Computed values

BEEF-vdW run on γ-Ni2SiO4, C_Ni defect, 1 of 16 replaced (remark: doubtful: it includes the strain energy of another functional's geometry) finished: energy of substitution = 4.71 eV
r2SCANh run on PbGe2Br6 (R-3m), neutral Br vacancy (site 1 of 3), 36-atom cell (remark: doubtful: the cells may differ in a second way, such as a distortion that only some of them made, so their differences needn't come from the stated change) finished: theoretical widest DOS gap near the Fermi level EF = 0.792 eV
r2SCAN+rVV10 run on (100)-oriented intermetallic Y2RhNiAl surface (Imm2), 4.1 Å thick film (remark: doubtful) finished: D(E) averaged from about 0.2 eV below to about 0.2 eV above EF = 0.730 states/eV per atom
HSE run on TiTa2Mo5 (I4/mmm), neutral Ti-on-Mo antisite (next to 8 Mo), 32-atom cell finished: D(E) averaged from about 0.4 eV below to about 0.4 eV above EF = 0.783 states/eV per atom
GGA-PBEsol run on Al2SbAs (Cmmm) finished: ΔEf = -0.19 eV/atom
GGA-PBEsol run on intermetallic LaTa2Ir2 (I4/mmm) finished: ΔEf = -0.54 eV/atom
r²SCAN run on titanium niobium carbide (Ti4NbC4) (I4/m), B_C defect, 1 of 16 replaced finished: D(E) averaged from about 0.4 eV below to about 0.4 eV above EF = 0.360 states/eV per atom
GGA-PBEsol run on cadmium zinc sulfide (CdZn2S3) (Cm), neutral Va_Zn defect (site 4 of 4), 36-atom supercell, referenced to the pure elements finished: defect formation energy = 3.96 eV
GGA-PBEsol run on intermetallic MgIrCoAl (F-43m) (remark: without LO-TO splitting) finished: top zone-centre optical mode = 366 cm^-1
HSE run on tantalum nickel phosphide (TaNi4P2) (P42/mnm) finished: D(E) averaged from about 0.4 eV below to about 0.4 eV above EF = 0.416 states/eV per atom
GGA-PBEsol run on lanthanum platinum silver silicide (La2Pt3AgSi4) (P-4m2), neutral Va_Si defect (site 2 of 3), 40 atoms per supercell finished: D(E) averaged from about 0.4 eV below to about 0.4 eV above EF = 0.484 states/eV per atom
HSE run on hafnium zirconium titanium nitride (Hf3Zr3Ti2N8) (Cm), neutral Va_Zr defect (site 2 of 3), 48-atom supercell, referenced to the pure elements (remark: doubtful: it includes the strain energy of another functional's geometry) finished: defect formation energy = 2.34 eV
r²SCAN run on calcium zinc gallium silicide (CaZn2GaSi) (I-4m2), (100) surface, 8.0 Å thick film finished: WF = 4.02 eV
r2SCAN+D3(BJ) run on TaPtS2Se2 (Cm), 2D sheet, 2 ML finished: cleaving energy = 0.46 J m-2
GGA-PBEsol run on Ni3Sn2Sb2 (Cm) (remark: without LO-TO splitting) finished: top zone-centre optical mode = 247 cm^-1
r²SCAN run on intermetallic LaZr8 (I4/mmm), neutral Va_Zr defect (next to 2 La and 10 Zr), 27 atoms per supercell finished: average outward displacement of the defect's nearest neighbors = -0.016 Å, displacement d_max of the most displaced host atom = 0.555 Å
HSE run on intermetallic TaFe2Pt (I-4m2) finished: theoretical Eg = 0.00 eV
r²SCAN run on magnesium zinc oxide (Mg3ZnO4) (Cm), Au_Mg defect (site 1 of 3), 1 of 12 replaced finished: net spin magnetic moment per cell = 1 μB, maximum spin magnetic moment on a single atom = 0.374 μB
HSE run on (0001)-oriented intermetallic NiCu2 surface (P-3m1), 6.1 Å thick film (remark: doubtful: it includes the strain energy of another functional's geometry) finished: specific surface energy = 1.33 J m-2
r²SCAN run on Ga6Al2P5Sb3 (R3m), neutral Va_Al defect (site 2 of 2), 48 atoms per supercell finished: average outward displacement of the defect's nearest neighbors = -0.336 Å, displacement d_max of the most displaced host atom = 0.391 Å
rVV10 run on lanthanum bismuth telluride (LaBiTe) (Pnma), neutral Bi_Te defect, 24-atom supercell, referenced to the pure elements (remark: doubtful: it includes the strain energy of another functional's geometry) finished: defect formation energy = 1.57 eV
GGA-PBEsol run on intermetallic CrPt4Ni3 (C2/m), Au_Ni defect (next to 4 Ni and 8 Pt), 1 of 12 replaced (remark: doubtful: it relaxed to a cell whose proportions differ from the given one's by over 8%) finished: D(E) averaged from about 0.4 eV below to about 0.4 eV above EF = 1.338 states/eV per atom, degree of spin polarisation around EF = 4.63 %, net spin magnetic moment per cell = 14.7 μB, maximum spin magnetic moment on a single atom = 2.166 μB
TASK run on Ba2CuN2 (I4/mmm), (100) surface, 6.0 Å film finished: D(E) averaged from about 0.2 eV below to about 0.2 eV above EF = 0.506 states/eV per atom
r2SCAN+D3(BJ)+SOC run on YIrInGa4 (P4/mmm) finished: D(E) averaged from about 0.4 eV below to about 0.4 eV above EF = 0.280 states/eV per atom